Computed values

Formula	Symmetry	Functional	Result
NiO	P4/nmm	rev-vdW-DF2	lowest zone-centre optic mode frequency (negative when imaginary) 170.1 cm-1
TlAlH4	P4/mmm	SevenNet-l3i5 (machine-learned potential)	total-energy difference E − E_I4/mcm 0.070 meV/atom